DFT results

* ZrFe2 in Fd-3m, on the lattice of ZrV2: DFT (r2SCAN) electronic density of states near the Fermi level (within about 0.2 eV) 0.598 states/eV per atom, spin polarisation of the electronic states near the Fermi level 13.05 %, largest local spin magnetic moment μ_spin 2.678 Bohr magnetons; vs experimental value: unstrained ZrFe2 (MgCu2 type, Fd-3m): ordered moment 1.56 μB (for Fe)
* Ni4AgCuSn2 in P4/mmm, +0.75% shear strain between [100] and [001]: DFT (PBE) electronic density of states near the Fermi level (within about 0.2 eV) 0.597 states/eV per atom, ΔE vs. the undeformed cell 0.191 meV per atom, shear stress τ 0.589 GPa
* Hf4N3 in I4/mmm: DFT (PBE) electronic density of states near the Fermi level (within about 0.2 eV) 0.418 states/eV per atom
* DyNbS4 in I-4m2, at 3 GPa: revTPSS (remark: doubtful) electronic density of states near the Fermi level (within about 0.2 eV) 0.873 states/eV per atom
* Ti3P2Te3 in P-62m: DFT (PBE) (remark: doubtful) electronic density of states near the Fermi level (within about 0.2 eV) 0.521 states/eV per atom
* Be5Pd in F-43m: BLYP electronic density of states near the Fermi level (within about 0.2 eV) 0.164 states/eV per atom
* B2 MgAu: DFT (LDA) electronic density of states near the Fermi level (within about 0.2 eV) 0.264 states/eV per atom, average v_F 13.13 10⁵ m/s, VRH shear modulus G 34.78 GPa, Hill Young's modulus E_H 93.81 GPa, elastic stiffness c11 121.8 GPa, elastic stiffness c12 93.97 GPa
* TiSeS in P-3m1, +1.6% uniaxial strain along [11-20], other dimensions held: GFN1-xTB (tight binding) (remark: doubtful: it relaxed to a cell whose proportions differ from the given one's by over 8%) electronic density of states near the Fermi level (within about 0.2 eV) 0.632 states/eV per atom, ΔE vs. the undeformed cell 1.740 meV per atom, uniaxial stress (+ tensile, − compressive) 1.538 GPa
* Ti3Co3GeSi2 in P-62m: DFT (PBE) electronic density of states near the Fermi level (within about 0.2 eV) 0.769 states/eV per atom, spin polarisation of the electronic states near the Fermi level 1.63 %, largest local spin magnetic moment μ_spin 0.061 Bohr magnetons
* GaSbSe3 in R3m, at 8 GPa: DFT (r2SCAN) electronic density of states near the Fermi level (within about 0.2 eV) 0.457 states/eV per atom
* GaHg in P213, +1% uniaxial strain along [001]: DFT (LDA) electronic density of states near the Fermi level (within about 0.2 eV) 0.447 states/eV per atom
* NiAl5 in P4/mmm: DFT (PBE) electronic density of states near the Fermi level (within about 0.2 eV) 0.394 states/eV per atom, Drude plasma energy ħω_p averaged over directions 7.761 eV, Drude ħω_p (ab-plane component) 8.434 eV, Drude ħω_p (c-axis component) 6.198 eV, ⟨ρλ⟩ (orientational average) 8.057 10⁻¹⁶ Ω m², basal-plane ρλ 7.099 10⁻¹⁶ Ω m²